Calculated properties

With HSE, we obtain for C on Ga's site with added H near the interface of SiO2 on the polar faces of GaN (3.7 Å into the GaN from interface 1, the Ga face, (0001), of GaN against SiO2) (remark: one site in one model; the passivant doesn't stay bonded at the defect) a spin-only total magnetic moment of the supercell, charge state +1 of 1 Bohr magnetons and a Hirshfeld spin on the main spin-bearing atom, C, q = +1 of 0.47 Bohr magnetons.
Calculations on O vacancy close to the GaN(0001)/HfO2 interface (4.7 Å into the amorphous HfO2 from interface 2, the N face, (000-1), of GaN against HfO2, at a site bonded to 3 Hf) with HSE (remark: one site in one model; one charge is only metastable; the glass itself may hold the carrier; not converged with the cell's size; a lower structure may be missing; this method missed its lab check; includes rebonding) yield a ΔQ between the relaxed geometries of charge states +2 and 0 of 18.4 amu^½ Å.
With r2SCAN with semicore states, we obtain for an O atom (bonded to 1 In and 3 Ga at 1.88 to 2.55 Å) in amorphous In-Ga-Zn oxide (In:Ga:Zn = 2:3:1) (defect-free, quenched sample 3) (remark: such values missed their lab check; a learned potential made the glass) a ¹⁷O QCC (C_Q) of 4.63 MHz.
With DLPNO-CCSD(T)/CBS//B3LYP-D4 plus ωB97M-V/SMD solvation, we obtain for the aqueous cleavage of the Si-O bond of Si(CH2OH)(OH)2-OSiH3 (a cluster model of a low-k film or a silane's monolayer) by F⁻ (3 further explicit waters, etchant at 1 mol/L, associative path) (remark: this method missed its lab check) a ΔG(separated reactants → reactant complex) at 25 °C of 20.0 kJ mol⁻¹, a first transition-state free energy referenced to the reactants at infinite separation (silicon–fluorine bond formation, 25 °C) of 39.4 kJ mol⁻¹, a Gibbs free energy of the intermediate (adduct) relative to the separated reactants at 25 °C of 20.1 kJ mol⁻¹, a G_rel(TS2) at 25 °C (Si–O bond rupture, isolated reactants = 0) of 56.5 kJ mol⁻¹ and a relative Gibbs energy of the post-reaction complex (25 °C, separated reactants as zero) of 34.4 kJ mol⁻¹.
Calculations on In2SeTe2 monolayer, α-In2Se3 structure, selenium-indium-tellurium-indium-tellurium from the bottom (the polar form is the one with its fourfold metal below, in a form that is polar, but stacked as AbBaC, on its own relaxed lattice) with r2SCAN+rVV10 (remark: not checked against measurements; rough, as the gap is nearly or fully closed) yield an energy difference ΔE with respect to the polar phase of 2.31 meV per 5-atom cell.
Calculations on one Zn atom on suspended single-layer 1T-HfS2 with a closest-spaced pair of V_S, one per face with rev-vdW-DF2 on r2SCAN+rVV10 geometries (remark: the same calculation in r2SCAN+rVV10 missed its lab check) yield an adsorption energy at the most stable site, relative to the isolated atom (positive = bound) of 0.97 eV and an energy of the lowest-energy site referenced to the adatom on the pristine sheet of -0.82 eV.
Calculations on Ir on Zn's site in zinc-blende ZnSe (space group F-43m) with r2SCAN with HSE06 band edges (remark: spin-orbit coupling matters here, and is left out; less sure for a partly filled d or f shell; the host's gap may be too narrow) yield an ε(2+/1+) − Ev of 0.33 eV, an Ec − ε(2+/1+) of 2.09 eV, an ε(1+/0) − Ev of 0.80 eV, an Ec − ε(1+/0) of 1.62 eV, an ε(0/1-) − Ev of 2.09 eV and an Ec − ε(0/1-) of 0.33 eV.
With HSE, we obtain for a defect pair of Ta incorporated on the Hf sublattice and F incorporated on the O sublattice in ordered Hf0.5Zr0.5O2 (space group Pc) (polar orthorhombic phase, Hf and Zr in alternate (001) planes, charge -1, spin 1/2, on the O site with 2 Hf and 2 Zr at a mean 2.19 Å, about C1 symmetry, nucleus: F with 2 Zr at 2.16 to 2.33 Å, 1 Hf at 2.21 Å and 1 O at 2.47 Å, part of the defect, 3.08 Å from the atom with the most spin) (remark: this charge is never the stable one; in a test radical the isotropic part was over 25% off the all-electron value) a ¹⁹F isotropic hyperfine interaction A_iso of 17.8 MHz and an axial component b of the fluorine-19 hyperfine interaction (A∥ = a_iso + 2b) of 3.63 MHz.
Calculations on the reaction Ca-O + NH3 → Ca-NH2 + H-O of one molecule with one Ca-O bond in amorphous-phase CaMgSi2O6 (at one 2.31 Å bond picked for a low transition state and for a low product, with the attacked Ca bonded to 6 O, and the leaving O to 1 Si and 2 Ca at angles of 108° and 132° to the bond, at the transition state) with r2SCAN+rVV10 (remark: a learned potential made the glass; other bonds change too; the attacked bond doesn't fully break) yield an imaginary-mode wavenumber with the rest of the host held rigid of 354 cm^-1, a distance between the attacked Ca and the leaving O of 2.54 Å, a d(Ca–N) between the attacked atom and the N from the molecule of 2.47 Å, a distance between the N of the molecule and the transferred H of 1.71 Å and a separation between the departing oxygen and the hydrogen being transferred of 1.00 Å.
Calculations on the ligand transfer F* + B(CH3)3 → CH3* + BF(CH3)2, which hands CH3 to a top Al atom (originally bonded to 2 O and 2 F) on fluorinated α-Al2O3(0001), with 10.2 F per nm² (1.37 nm² cell) with RPBE//r2SCAN+rVV10 (remark: not checked against measurements; the starting site has a lower form) yield an adsorption energy of the unreacted molecule (negative = exothermic) of 0.50 eV, a reaction energy from the separated reactants to the separated products of 0.09 eV, a reaction energy to the adsorbed products, referenced to the separated reactants, excluding desorption of 0.69 eV and an energy change on desorption of the gaseous product of -0.59 eV.
Calculations on the exchange reaction WO2(C2H5)Cl(g) + Zn(C2H5)2(g) → WO2(C2H5)2(g) + Zn(C2H5)Cl(g) with ωB97X-D3(BJ) yield an activation entropy on the singlet pathway, T = 298 K, p = 1 bar, separated-reactant reference of -208.8 J/(mol K) and a zero-point energy correction to the transition-state enthalpy relative to separated reactants, singlet pathway of 6.1 kJ mol⁻¹.
Calculations on a defect pair of Mg incorporated on the Zn sublattice and Li incorporated on the Zn sublattice in ZnGaInO4 (space group P2/m) (Ga and Zn ordered in rows, charge 0, spin 1/2, about C1 symmetry, nucleus: Ga with 5 O at 1.87 to 2.11 Å, 1.91 Å from the atom with the most spin) with PBEsol on HSE06 geometries (remark: the sign means little, as η is near 1) yield a ⁶⁹Ga nuclear quadrupole coupling eQV_zz/h of -8.69 MHz.
Calculations on an O atom (bonded to 2 Ga and 1 Zn; 3.03 Å from the defect) at an O vacancy (charge +2; the missing O was bonded to 3 Ga; nearest metals Ga at 1.8 Å, Ga at 2.2 Å, Ga at 2.5 Å, Zn at 2.9 Å and Zn at 3.8 Å) in amorphous GaZnO_x (Ga/Zn = 1/1) with r²SCAN (remark: not checked against measurements; a learned potential made the glass; includes a lasting rearrangement of the glass; without the cell's charged background, about 0.2 eV higher per unit of positive charge; with the core hole its sign may differ) yield an initial-state O 1s core-level shift (CLS) from the mean O binding energy in the defect-free film of -0.10 eV and an initial-state O 1s core-level binding energy shift relative to the same atom in the defect-free structure of -0.18 eV.
Calculations on thermal ALD growth of Mo on the Mo(110) surface by alternating (C5H5)2MoH2 and HCHO pulses (doses: 10 Pa for 2 s then 100 Pa for 10 s, with 5 s purges) with a mean-field microkinetic model on optB88-vdW//rev-vdW-DF2 (worse than guessing on published processes) (remark: this model missed its lab check; the precursor already loosens a ligand as it lands; the model has no sink for the precursor's carbon, so any that stays limits growth; saturation is unsure, as dense layers rebuild the surface; no growth of Mo, with solid C favoured; that may be false, as this functional puts deposition too far uphill) yield a net per-cycle Mo growth at 400 °C of 0.00 atoms/nm².
Calculations on a C atom (in C12H33HfN4; bonded to 3 H and C; one of 4 alike) of reacted Hf(NEtMe)4 (turned into C12H33HfN4 (with H from the slab, on Hf and O)) on hydroxylated m-HfO2(-111) surface with terminal OH, bridging OH and H2O coverages of 2.3, 2.3 and 2.3 nm⁻² (coverage 0.76 per nm²) with PBEsol ΔSCF on r2SCAN+rVV10 geometries (remark: not checked against measurements; other products may be lower) yield a ΔBE(C 1s) vs. C bonded to 3 H and 1 C in Hf(NEtMe)4(g) of -0.38 eV.
With optB88-vdW//rev-vdW-DF2, we obtain for the reaction W((CH3)3CN)2(N(CH3)2)2* → W((CH3)3CN)2(N(CH3)2)* + N(CH3)2* on Si-terminated tetragonal WSi2(112) (remark: this method puts whole depositions too far uphill) a reaction energy with each species adsorbed separately of -1.04 eV.
With transition-state theory on r2SCAN on r2SCAN+rVV10 geometries, we obtain for one HF molecule in a-SiOₓ (x = 1.5, Si44O66 model) (remark: not checked against measurements; the glass is a bond-switching model; uncertain by an order of magnitude or more; a real film may be far more permeable; in some cells a lower path may be missing) a base-10 logarithm of the dilute-gas permeability P in mol/(m s Pa) at 200 °C, median across 5 cells of -18.0, a base-10 logarithm of the dilute-gas permeability P in mol/(m s Pa) at 400 °C, median across 5 cells of -17.1 and a base-10 logarithm of the dilute-gas permeability P in mol/(m s Pa) at 900 °C, median across 5 cells of -16.2.
Calculations on cyclo[CH2CH2CH2CH2CH2CH]* → cyclo[CH2CH2CH2CH2CHCH]* + H* on Rh(100) with RPBE//rev-vdW-DF2 (remark: not checked against measurements) yield a reaction energy with each species adsorbed separately of -0.22 eV.
With HSE, we obtain for Ta incorporated on the Mg sublattice in ordered Mg0.125Zn0.875Se (space group F-43m) (an ordered alloy) a ZPL position for electron capture by a center of charge +2 of 1.52 eV, a Franck–Condon relaxation energy on electron trapping by the +2 charge state of 0.29 eV, an average phonon energy for electron capture in charge state +2 of 25 meV, a lower-bound estimate of the Huang–Rhys parameter S for electron trapping in charge state +2 of 11.5, a classical activation energy for non-radiative electron capture by a centre of charge +2 of 1.31 eV and a peak emission energy Eem for electron capture at charge +2 (if radiative) of 1.23 eV.
Calculations on Zn–Se oxidation by Br2(aq) in ZnSe modeled as the Zn(OH)(H2O)2-SeH cluster (3 further explicit waters, etchant at 1 mol/L, an alternative to the lowest path found, multistep oxidation) with r2SCAN-D4/SMD//B3LYP-D4 (remark: this method missed its lab check; rough, as a constrained structure stands in for a saddle; the vibrations don't confirm a saddle; the metal has fewer neighbors than in many solids, so may react far more easily than its film; the metal may hold too few waters; ωB97M-V's barriers on metals are below measured ones) yield a Δ‡G at 25 °C (greatest increase from the reactants or any preceding local minimum) of 22.9 kJ mol⁻¹.
With RPBE on rescaled PBEsol geometries, we obtain for adsorbed atomic C on the (111) surface of Co (space group Fm-3m) (unreconstructed, with the B step (close-packed, with a triangular microfacet), on the vicinal (332) surface with terraces 11.3 Å wide, one C per 7.3 Å of step, with C at the step, bonded to 1 Co of the terrace, 1 Co of the step's edge and 2 Co of the step's foot) (remark: not checked against measurements; a single point with large forces left, so relaxing it would change the energy) a ΔE vs. lowest-energy terrace site of -0.38 eV.
Calculations on ClF3 on the bare In0.5Ga0.5As(110) surface (coverage 0.69 per nm², intact) with ωB97M-V//r2SCAN+rVV10 (remark: the same calculation in r2SCAN+rVV10 missed its lab check; partly dissociated, with a bond stretched by over 18%; the alloy is an ordered stand-in; at best metastable, as a reacted form is lower in r2SCAN+rVV10) yield an adsorption energy, defined as E(adsorbate/surface) − E(surface) − E(free adsorbate) of -0.63 eV.
With rev-vdW-DF2, we obtain for the Fe interstitial embedded within the layer of free-standing monolayer InSe (remark: its charges may be different centres; such values missed their lab check) an ε(2+/1+) − Ev of -0.51 eV, an Ec − ε(2+/1+) of 1.97 eV and an absolute (+2/+1) transition level (vacuum level = 0) of -6.66 eV.
With GGA-PBEsol, we obtain for diffusion of the pair of substitutional Cu and a vacancy on Co sites in bulk fluorite CoSi2 (remark: not checked against measurements) a migration energy barrier of 2.73 eV.